non-crystalline InGaZnO<sub>4</sub> formed by cooling at 270 kelvin per picosecond, Ga atom (bonded to 4 O; 3.96 Å from the defect) at an O vacancy (charge 0; the missing O was bonded to 1 In, 2 Ga and 1 Zn; nearest metals In at 1.2 Å, Ga at 1.7 Å, Ga at 2.3 Å, Zn at 2.6 Å and In at 3.6 Å); LAK on r²SCAN geometries (remark: such values missed their lab check; a learned potential made the glass); C_Q (e²qQ/h) of ⁷¹Ga 12.6 MHz
a-In–Ga–Zn–O with cation ratio In:Ga:Zn = 2:2:1, Ga atom (bonded to 4 O; 3.68 Å from the defect) at interstitial H (charge +1; as a hydroxyl; nearest metals Zn at 2.3 Å, In at 2.5 Å, Zn at 2.6 Å, In at 2.6 Å and In at 2.8 Å); HSE06 on r²SCAN geometries (remark: such values missed their lab check; a learned potential made the glass); C_Q (e²qQ/h) of ⁷¹Ga -12.6 MHz
amorphous ternary oxide containing gallium and zinc in a mole ratio of 5 to 1, Ga atom (bonded to 4 O at 1.83 to 1.88 Å), non-defective cell, melt-quench realization 2; HSE06 on r²SCAN geometries (remark: such values missed their lab check; a learned potential made the glass); C_Q (e²qQ/h) of ⁷¹Ga 20.6 MHz
a-In–Ga–Zn–O with cation ratio In:Ga:Zn = 1:4:1, Ga atom (bonded to 5 O; 3.55 Å from the defect) at interstitial H (charge -1; as H on metal; nearest metals Ga at 1.6 Å, Ga at 1.7 Å, Ga at 2.9 Å, Ga at 3.1 Å and Ga at 3.2 Å); LAK on r²SCAN geometries (remark: such values missed their lab check; a learned potential made the glass; usually not the lowest form at this charge; the sign means little, as η is near 1); C_Q (e²qQ/h) of ⁷¹Ga -8.7 MHz
amorphous In-Ga-Zn oxide (In:Ga:Zn = 3:1:1), Ga atom (bonded to 5 O; 3.49 Å from the defect) at an O vacancy holding one H (charge -1; as H on metal; the missing O was bonded to 2 In and 1 Zn; nearest metals In at 1.6 Å, In at 2.1 Å, In at 2.2 Å, Zn at 2.6 Å and Zn at 3.1 Å); LAK on r²SCAN geometries (remark: such values missed their lab check; a learned potential made the glass; it may ionize in a larger cell; metals trap two of the electrons, and in HSE06 such forms are almost never as stable as charge +1; the sign means little, as η is near 1); C_Q (e²qQ/h) of ⁷¹Ga 22.8 MHz
amorphous ternary oxide containing indium and gallium in a mole ratio of 1 to 1, Ga atom (bonded to 5 O; to 6 O without the defect; 3.37 Å from the defect) at an O vacancy holding one H (charge -1; as H on metal; the missing O was bonded to 3 In and 1 Ga; nearest metals In at 2.0 Å, Ga at 2.1 Å, In at 2.2 Å, In at 2.4 Å and Ga at 3.2 Å); HSE06 on r²SCAN geometries (remark: such values missed their lab check; a learned potential made the glass; it may ionize in a larger cell; metals trap two of the electrons, and in HSE06 such forms are almost never as stable as charge +1); C_Q (e²qQ/h) of ⁷¹Ga 17.2 MHz
amorphous ternary oxide containing gallium and zinc in a mole ratio of 2 to 1, Ga atom (with a share of the trapped electrons; neighbours O at 1.89 and 1.90 Å; H at 1.58 Å; nearest metal Ga at 2.40 Å; 1.3 Å from the defect) at an O vacancy holding one H (charge -1; as H on metal; the missing O was bonded to 2 Ga and 1 Zn; nearest metals Ga at 1.3 Å, Ga at 2.0 Å, Zn at 2.1 Å, Ga at 3.1 Å and Ga at 3.3 Å); LAK on r²SCAN geometries (remark: such values missed their lab check; a learned potential made the glass; metals trap two of the electrons, and in HSE06 such forms are almost never as stable as charge +1); C_Q (e²qQ/h) of ⁷¹Ga -21.9 MHz; asymmetry parameter of the nuclear quadrupole interaction 0.87
a-Ga<sub>2</sub>O<sub>3</sub>, Ga atom (bonded to 4 O; 3.44 Å from the defect) at an O vacancy holding one H (charge -1; as H on metal; the missing O was bonded to 3 Ga; nearest metals Ga at 1.6 Å, Ga at 1.9 Å, Ga at 2.4 Å, Ga at 3.2 Å and Ga at 3.5 Å); r2SCAN (remark: such values missed their lab check; a learned potential made the glass; metals trap two of the electrons, and in HSE06 such forms are almost never as stable as charge +1); C_Q (e²qQ/h) of ⁷¹Ga 19.4 MHz; asymmetry parameter of the nuclear quadrupole interaction 0.09
a-In–Ga–Zn–O with cation ratio In:Ga:Zn = 1:3:2, Ga atom (bonded to 4 O; 2.82 Å from the defect) at interstitial H (charge -1; as a hydroxyl; nearest metals Zn at 2.5 Å, In at 2.7 Å, Ga at 2.8 Å, In at 2.8 Å and In at 3.0 Å); HSE06 on r²SCAN geometries (remark: such values missed their lab check; a learned potential made the glass; metals trap two of the electrons, and in HSE06 such forms are almost never as stable as charge +1; includes a lasting rearrangement of the glass; the sign means little, as η is near 1); C_Q (e²qQ/h) of ⁷¹Ga -14.1 MHz